According to DFT (r2SCAN), the normal spinel MgIn2S4 (211) surface (top layer a half layer of In2S4, then S, from the bulk band edges) has an EA of 5.32 eV.